First-principles data

[LDA] yttrium aluminum nitride (YAl5N6) in R32, lattice fixed to that of ScAl5N6: calculated smallest direct gap = 3.004 eV
[GGA-PBEsol] zirconium titanium nitride (Zr3Ti4N7) in C2/m, +1.6% uniaxial strain parallel to [001]: lattice constant a = 10.20 Å, lattice constant b = 3.079 Å, lattice constant c = 9.434 Å, density = 6.341 g/cm³, mean distance to the nearest neighbour = 2.143 Å, shortest distance from N to its first shell of neighbours = 2.107 Å
[HSE06@PBE] Sn6C5Ge in R3: calculated smallest direct gap = 0.783 eV
[PET-OMat-S (machine-learned potential)] lithium palladium oxide (Li2PdO2) in Immm, +2% biaxial strain parallel to (100): energy relative to the unstrained cell = 4.008 meV/atom, mean in-plane stress, positive in tension = 2.948 GPa
[EAM (force field)] Cu-Pt-Ni compound Cu2PtNi in R3m: shear modulus (Hill average) = 47.72 GPa, Young's modulus (Hill average) = 128.7 GPa, elastic constant C11 = 224.3 GPa, elastic constant C12 = 113.6 GPa, elastic constant C13 = 90.25 GPa, elastic constant C33 = 240.5 GPa
[GGA-PBEsol] MnPtGe in P42/mmc: density of states within about 0.2 eV of the Fermi level = 0.484 states/eV per atom, spin polarisation near the Fermi level = -10.00 %, largest spin moment on one atom = 3.728 μB
[HSE] barium protactinium oxide (BaPaO3) in Pm-3m: magnetic moment = 0.20 μB per atom
[GGA-PBEsol] InAlSb2 in P-6m2: formation energy = 0.16 eV per atom